Computed values

1. K₂VCl₃F [#71], (010) surface, slab thickness = 12.2 Å: PBEsol (remark: not the ground state) surface formation energy 0.29 J/m²
2. EuHg₃ [#194]: r²SCAN (remark: not the ground state) atomic volume 25.9 Å³ per atom
3. TiZnBi, (001) slab, thickness ≈ 14 Å, indexed as {001} in the underlying tetragonal cell, Sn substituted for the outermost Bi: HSE06 average DOS within approximately ±0.2 eV of the Fermi level 0.250 states/eV per atom
4. NpSi₃ [#123], neutral vacancy on the Si sublattice (site 2 of 2), Np-rich environment, 32 atoms per supercell: LDA defect formation energy 1.72 eV
5. TaMo3S7Te [P3m1], neutral Mo vacancy (site 1 of 3), 36-atom cell, from the pure elements: HSE06 (remark: doubtful: it includes the strain energy of another functional's geometry) defect formation energy 4.67 eV
6. rhombohedral perovskite LaNiO₃, substitutional Li on the Ni site, on 1 of 8 sublattice sites: r²SCAN+rVV10 (remark: doubtful: it includes the strain energy of another functional's geometry) ΔE_sub -2.33 eV
7. ZrCu₂Ga [#225], (110) surface, slab thickness = 8.7 Å: LDA (remark: doubtful: it includes the strain energy of another functional's geometry) surface formation energy 1.93 J/m²
8. MgGaAlO4 [Imma]: GW (G0W0@HSE06) calculated VBM–CBM gap 6.90 eV
9. Nb₃Ru₄Cu [#139], (100) surface, slab thickness = 4.4 Å: r²SCAN+rVV10+SOC WF 4.57 eV
10. HfTiS4 [P21], (100) surface, 11.6 Å film: r²SCAN surface formation energy 0.53 J/m²
11. UCu₂Ge₂ [#139], (100) surface, slab thickness = 6.0 Å: PBEsol nearest-neighbor distance averaged over all atoms 2.506 Å, separation of the film's two opposite outermost atomic planes 4.265 Å, minimum atomic pair distance r_min 2.361 Å
12. ZnTiO₃ [#36], (010) surface, slab thickness = 20.5 Å: PBEsol electron affinity χ 3.93 eV
13. OsGa₂ [#70], (001) surface, slab thickness = 6.5 Å: PBEsol WF 4.69 eV
14. Hf₅Bi₄ [#87], neutral vacancy on the Hf sublattice (13-fold site), Bi-rich environment, 27 atoms per supercell: PBEsol defect formation energy 1.37 eV
15. HfPtAl [#190], neutral vacancy on the Hf sublattice, 36 atoms per supercell: r²SCAN mean outward NN displacement Δr around the defect -0.050 Å, maximum displacement of a host atom from its unrelaxed position 0.213 Å
16. TiTa₄Mo₅ [#123], (101) surface, slab thickness = 9.4 Å: optPBE-vdW (remark: doubtful: it includes the strain energy of another functional's geometry) surface formation energy 3.07 J/m²